{"formula": "Al2FeNiSi", "sg": "P3m1", "xc": "r2SCAN", "formation energy per atom [eV/atom]": -0.38}
{"formula": "Al3BN4", "sg": "Pm", "xc": "r2SCAN", "formation energy per atom [eV/atom]": -1.34}
{"formula": "AuSTe", "sg": "P-1", "xc": "r²SCAN+D4", "formation energy per atom [eV/atom]": 0.05}
{"formula": "Fe3O3S2Sr2", "sg": "Pbam", "xc": "r2SCAN", "formation energy per atom [eV/atom]": -1.77}
{"formula": "CoLa2O6Sn", "sg": "P2_1/c", "xc": "PBE", "formation energy per atom [eV/atom]": -2.34}
{"formula": "AuCdCsS2", "sg": "Cmme", "xc": "HSE06", "formation energy per atom [eV/atom]": -0.82}
{"formula": "Cl4Cs2F2Te", "sg": "I4/mmm", "xc": "r²SCAN+rVV10", "formation energy per atom [eV/atom]": -1.93}
{"formula": "KMn2OSb", "sg": "I4mm", "xc": "r²SCAN+rVV10", "formation energy per atom [eV/atom]": -0.84}